DFT results

Q: What does PBE give for Mo2Ag2Cu [No. 107] (remark: without LO-TO splitting)?
A: The ω_max(Γ) is 216 cm^-1.

Task: estimate the PET-OMat-S (machine-learned potential) result for V2MnCoAs2 [R3m] (remark: without LO-TO splitting).
Answer: ω_max(Γ) 321 cm^-1

Task: estimate the EAM (force field) result for Mo3Ag [No. 223] (remark: without LO-TO splitting).
Answer: ω_max(Γ) 323 cm^-1

Q: What does r2SCAN give for Ga2NP [No. 156] (-1.2% uniaxial strain along [0001]) (remark: without LO-TO splitting)?
A: The ω_max(Γ) is 590 cm^-1.

Q: What does MACE-MPA-0 (machine-learned potential) give for C3Si2 [R3m] (remark: without LO-TO splitting)?
A: The ω_max(Γ) is 947 cm^-1.

Q: What does MACE-MPA-0 (machine-learned potential) give for Na2Zn [No. 140] (remark: doubtful: it relaxed to a cell whose proportions differ from the given one's by over 8%; without LO-TO splitting)?
A: The ω_max(Γ) is 171 cm^-1.

Task: estimate the MACE-MPA-0 (machine-learned potential) result for As3InO4Se2 [No. 38] (remark: without LO-TO splitting).
Answer: ω_max(Γ) 562 cm^-1

Task: estimate the PBEsol result for YRu2Si2 [No. 139] (at 12 GPa) (remark: without LO-TO splitting).
Answer: ω_max(Γ) 461 cm^-1